| compound | space group | system | theory | remark | isotropic ⁵⁷Fe hyperfine coupling constant A_iso [MHz] | ⁵⁷Fe dipolar hyperfine parameter A_dip (A∥ = A_iso + 2A_dip) [MHz] |
|---|---|---|---|---|---|---|
| wurtzite GaN | P63mc | Cd on Ga's site next to Fe on Ga's site, charge 0, spin 2, about C1 symmetry, nucleus: Fe with 4 N at 1.85 to 1.96 Å, part of the defect and with the most spin | DD-PBE0 on HSE06 geometries | transition-metal guests' couplings missed their lab check; the orbital term is left out, and may be large | -14.0 | 2.12 |